double hexagonal close-packed praseodymium was studied in r2SCAN, where its formation energy equals 0.00 eV per atom.

Within r2SCAN+rVV10 with independent particles and HSE06's gap, where absorption reaches 1 per μm, Al2SiTe [I-42d] (remark: 0.95 eV above the gap) is found to have a photon energy at which absorption reaches 1 per μm of 2.53 eV.